Computed values

crystal & space group & method & average volume per atom [Å³/atom] \\
\hline
Nb2MnH2 & P-3 & r2SCAN+rVV10 & 11.5 \\
Ra3SrV2W2O12 & R-3, #148 & HSE06 & 14.0 \\
YNiBO4 & Pnma, #62 & r2SCAN+U & 9.7 \\
Ge2SeS & P3m1, #156 & rev-vdW-DF2 & 24.8 \\
ZrWO5 & C2/m & r2SCAN+rVV10 & 14.2 \\
RhSF & C2/m & r2SCAN & 16.1 \\
Ta7C & C2/m, #12 & r2SCAN & 16.5 \\
PrGaAl & P-6m2, #187 & r2SCAN & 23.6 \\
In4Ga3P3Se6 & F222, #22 & r2SCAN+rVV10 & 25.5 \\
W2Al4Si & C2/m, #12 & r2SCAN & 14.5 \\
CsBaBi & P4/nmm, #129 & r2SCAN+rVV10 & 53.8 \\
CrGe3 & P6/mmm & r2SCAN & 19.6 \\
Li22Mg5Mn4N18 & P1, #1 & r2SCANh & 9.9 \\
TlPr2MnTe5 & P2/c, #13 & r2SCAN & 33.2 \\
NaCoTaO4 & P4_122, #91 & r2SCAN+U & 12.1 \\
LaMo2O6 & C2/m & r2SCAN+U & 13.6 \\